## Bi4P3Se (Pm, no. 6)
PBEsol+D3(BJ) results
electronic DOS in a window of about ±0.2 eV centered on the Fermi energy: 0.360 states/eV per atom

## HfMo2NbS8 (P-6m2, no. 187)
HSE06+D3(BJ) results
calculated band gap: 0.00 eV

## K3Ag2AuAs2 (P2/c)
HSE06 results
calculated band gap: 1.66 eV

## C16H11IO (P1, no. 1)
HSE06+D3 results
calculated min. direct gap: 3.035 eV

## Cu2HgSnTe4 (C2, no. 5)
r²SCAN results
density ρ: 6.560 g/cc
mean nearest-neighbor separation: 2.635 angstrom
lab value: Cu2HgSnTe4 (tetragonal, I-42m): density 6.66 g/cm³ (directly measured density)

## Cu2S4SnZn (Aem2, no. 39)
GGA-PBEsol results
electronic DOS in a window of about ±0.4 eV centered on the Fermi energy: 0.263 states/eV per atom
relative energy vs. I-42m ordering: 71.77 meV/atom

## CoPdPt2Sc4 (R-3m, no. 166)
r²SCAN results
formation energy from the elements: -0.97 eV/atom

## C3H5Br5NNb (Pna2_1, no. 33)
rVV10 results
remark: without LO-TO splitting
highest phonon wavenumber at q = 0 (without LO–TO splitting): 3048 1/cm